{"formula": "RhIrFeGe", "sg": "F4̄3m", "xc": "hybrid DFT (HSE06)", "remark": "doubtful: the cells may be in different spin or electronic states, so their differences needn't come from the stated change", "net magnetic moment μ [μ_B/atom]": 0.9}
{"formula": "Al₄FeMn₃", "sg": "P4/mmm", "case": "-1.5% biaxial strain in the (110) plane", "xc": "PBEsol+SOC", "net magnetic moment μ [μ_B/atom]": 0.8}